DFT results

BaPtN (P42/mmc, tetragonal)
functional: r2SCAN
ρ(300 K) for 8 nm × 8 nm wire from r2SCAN: 6.5 μΩ cm

Li2MgPb (Fm-3m)
functional: r2SCAN
ρ(300 K) for 8 nm × 8 nm wire from r2SCAN: 36.5 μΩ cm

Th3B2C3 (P2/m, monoclinic)
functional: r2SCAN
ρ(300 K) for 8 nm × 8 nm wire from r2SCAN: 48.0 μΩ cm

1H-CaAlSi
functional: r2SCAN
ρ(300 K) for 8 nm × 8 nm wire from r2SCAN: 51.5 μΩ cm

ThCoBN (P4/nmm, tetragonal)
functional: r2SCAN
ρ(300 K) for 8 nm × 8 nm wire from r2SCAN: 23.3 μΩ cm

Ce2RuCN2 (Immm)
functional: r2SCAN
ρ(300 K) for 8 nm × 8 nm wire from r2SCAN: 11.9 μΩ cm

AuCu3-type ScIn3 (Pm-3m, cubic)
functional: r2SCAN
ρ(300 K) for 8 nm × 8 nm wire from r2SCAN: 30.8 μΩ cm

TiBeSi (P-6m2, hexagonal)
functional: r2SCAN
ρ(300 K) for 8 nm × 8 nm wire from r2SCAN: 31.5 μΩ cm